CsO (Immm)
functional: DFT (PBE)
hole mass (harmonic mean over directions): 1.812 m_e

WMo7 (P2/m), +2.4% biaxial strain in the (100) plane, other dimensions held
functional: DFT-LDA
mean distance to the nearest neighbour: 2.705 Å
shortest distance from W to its first shell of neighbours: 2.705 Å
longest distance from W to its first shell of neighbours: 2.766 Å

orthorhombic NbMn<sub>2</sub>TiO<sub>8</sub> (No. 65), lattice parameters set to TiV<sub>2</sub>NbO<sub>8</sub> values
functional: DFT (PBEsol)
net moment: 0.53 μB per atom

tetragonal potassium hydrogen fluoride, ε_[110] = +0.75%, uniaxial
functional: DFT (PBEsol)
energy relative to the unstrained cell: 0.020 meV/atom
uniaxial stress, positive in tension: 0.410 GPa

MgZn3S2Se2 (P3m1), +3% uniaxial strain along [1-100]
functional: optB88-vdW
hole mass (harmonic mean over directions): 0.443 m_e

monoclinic Mo<sub>3</sub>Ti<sub>3</sub>Hf<sub>2</sub>N<sub>8</sub> (No. 6), external pressure of 5 GPa
functional: DFT (PBE)
density of states within about 0.4 eV of the Fermi level: 0.373 states/eV per atom

rock-salt lead(II) telluride (No. 225), under biaxial strain of -1% in the (001) plane
functional: DFT (PBEsol)
energy relative to the unstrained cell: 2.852 meV/atom
mean in-plane stress, positive in tension: -1.392 GPa

orthorhombic Sn<sub>2</sub>Hf<sub>4</sub>SiGeO<sub>16</sub> (No. 47), ε_[010] = -1%, uniaxial
functional: DFT (PBE)
hole mass (harmonic mean over directions): 1.739 m_e
energy relative to the unstrained cell: 1.256 meV/atom
uniaxial stress, positive in tension: -3.224 GPa

wurtzite SiGe, under biaxial strain of +1.5% in the (0001) plane
functional: GFN1-xTB (tight binding)
hole mass (harmonic mean over directions): 0.225 m_e
energy relative to the unstrained cell: 5.112 meV/atom
mean in-plane stress, positive in tension: 2.305 GPa

monoclinic Nb<sub>5</sub>Ta (No. 10)
functional: DFT-LDA
density of states within about 0.2 eV of the Fermi level: 1.407 states/eV per atom

trigonal Si<sub>3</sub>C (No. 164)
functional: DFT (PBEsol)
theoretical band gap: 0.00 eV

orthorhombic Al<sub>2</sub>In<sub>2</sub>AsSb<sub>3</sub> (No. 25)
functional: DFT (PBE)
volume: 31.4 Å³ per atom

monoclinic Mo<sub>2</sub>Nb<sub>2</sub>Ta<sub>2</sub>C<sub>3</sub> (No. 12), under biaxial strain of -3% in the (001) plane
functional: DFT (PBEsol)
volume: 12.6 Å³ per atom

tetragonal Fe<sub>2</sub>ScO<sub>4</sub> (No. 88)
functional: PBE+U
energy of formation: -2.22 eV per atom

trigonal GaAlSbBi (No. 156)
functional: WC
lowest optical phonon at the zone centre (negative if imaginary): 30.99 cm⁻¹

Pb2HfZrO6 (Fm-3m), on the lattice of Pb2HfTiO6
functional: DFT (r2SCAN)
hole mass (harmonic mean over directions): 0.449 m_e

PtPdSi2 (Cc), +3% biaxial strain in the (010) plane, other dimensions held
functional: MACE-MPA-0 (machine-learned potential)
energy relative to the unstrained cell: 26.16 meV/atom
mean in-plane stress, positive in tension: 8.608 GPa

cubic rubidium hexabromotellurate(IV)
functional: PBE0@PBE
theoretical smallest direct gap: 3.602 eV

orthorhombic Si<sub>2</sub>GeO<sub>6</sub> (No. 21), under biaxial strain of +1% in the (001) plane
functional: HSE06@PBE
theoretical band gap: 6.70 eV

rhombohedral zinc germanium dinitride (ZnGeN<sub>2</sub>) (No. 160), lattice parameters set to ZnSiN<sub>2</sub> values
functional: PBE+D3(BJ)
lowest optical phonon at the zone centre (negative if imaginary): 102.0 cm⁻¹

rhombohedral Al<sub>2</sub>GaB<sub>2</sub>N<sub>5</sub> (No. 160)
functional: DFT (PBE)
lowest optical phonon at the zone centre (negative if imaginary): 111.8 cm⁻¹
mean electronic relative permittivity: 5.047
long-wavelength refractive index (mean over directions): 2.247
birefringence (extraordinary less ordinary index): -0.029

hexagonal Rb<sub>3</sub>Cl<sub>2</sub>Br (No. 187)
functional: PBE+D3
mean electron mass: 0.42 electron masses

alpha-BiB3O6 (C2), -2.4% uniaxial strain along [001], other dimensions held
functional: DFT (PBE)
theoretical smallest direct gap: 4.311 eV

FeCo2Pd (P4mm)
functional: DFT (PBE)
volume: 12.4 Å³ per atom

rhombohedral PbZnSTe (No. 160)
functional: DFT-LDA
remark: doubtful: it includes the strain energy of another functional's geometry
energy of formation: -0.35 eV per atom

monoclinic Ga<sub>2</sub>In<sub>4</sub>P<sub>5</sub>As (No. 6)
functional: DFT (PBE)
hole mass (harmonic mean over directions): 0.094 m_e

rhombohedral SbAlSe<sub>2</sub>Te (No. 160)
functional: DFT-LDA
energy of formation: -0.38 eV per atom

NiCu (P-6m2), -3% biaxial strain in the (0001) plane, other dimensions held
functional: DFT (PBE)
remark: doubtful
density of states within about 0.2 eV of the Fermi level: 1.142 states/eV per atom

SnSSe, sheet
functional: DFT (PBEsol)
theoretical band gap: 0.90 eV

LuAgSe2 (P212121), -1.2% uniaxial strain along [100]
functional: HSE06@PBE
theoretical smallest direct gap: 2.192 eV

trigonal Pt<sub>3</sub>ZrSe<sub>5</sub>Te<sub>3</sub> (No. 156)
functional: PBE+D3(BJ)
density of states within about 0.4 eV of the Fermi level: 0.337 states/eV per atom

Li2Ga2SSe3 (P3m1)
functional: PBE+D3(BJ)
density: 4.594 g/cm³
mean distance to the nearest neighbour: 2.437 Å
lattice constant a: 3.714 Å
lattice constant c: 12.78 Å
mean distance from the Li site to its 4 nearest neighbours: 2.436 Å